Computed values

PBEsol predicts that WRh2Al in P4/mmm has a c33 of 387.6 GPa, a c44 of 179.2 GPa, a Poisson's ratio (Hill) of 0.257, an aggregate compressional wave velocity VP of 6.094 km/s, a transverse sound velocity vt of the polycrystalline aggregate of 3.484 km/s and a θD from the mean sound velocity of 481.0 K.
HSE06 gives a neutral vacant zirconium site (next to 4 Ag and 8 Zr) in AgZr4Hf in P4/mmm, no. 123 (24-atom cell, from the pure elements) (remark: doubtful: it includes the strain energy of another functional's geometry) a formation enthalpy of 2.41 eV.
PBEsol predicts that copper at the palladium position (11-fold site) in AlPd5Nb in P4/mmm, no. 123 (1 in 20) has a ΔE_sub of 1.39 eV.
HSE06 gives neutral interstitial tellurium in ZnHg7Te8 in Amm2, no. 38 (32-atom cell, from the pure elements) (remark: doubtful: it includes the strain energy of another functional's geometry) a formation enthalpy of 1.71 eV.
SCAN gives a neutral tin antisite on the magnesium site (next to 1 Ga, 10 Mg and 1 Sn) in SnGaMg14 in P-6m2, no. 187 (32-atom cell) a DOS within ~0.4 eV of EF of 0.396 states/eV per atom.
r2SCAN+rVV10 gives nitrogen at the oxygen position (site 1 of 3) in double perovskite HfLa2MgO6 (1 in 24) (remark: doubtful: it includes the strain energy of another functional's geometry) a ΔE_sub of 5.57 eV.
PBEsol predicts that Ta2NbV2C5(110) in I4/mmm, no. 139 (4.3 Å film) has a WF of 3.60 eV.
r2SCAN predicts that TaAu5 in C2/m has an atomic volume of 17.6 Å3/atom.